- monoclinic Al$_{3}$GaIn$_{4}$N$_{8}$ in Pm, neutral Al self-interstitial (Al$_{\mathrm{i}}$), supercell size: 32 atoms: HSE06 hybrid DFT calculated largest eigenvalue gap in the neighborhood of the Fermi level 1.594 eV, calculated E$_{gap}$ (HOMO-LUMO) 0.000 eV
- rhombohedral Cl$_{6}$KLaNa$_{2}$ in R3, neutral La-on-Na antisite defect (La$_{\mathrm{Na}}$) (site 2 of 2), supercell size: 30 atoms: DFT (PBEsol) calculated largest eigenvalue gap in the neighborhood of the Fermi level 4.448 eV, calculated E$_{gap}$ (HOMO-LUMO) 0.000 eV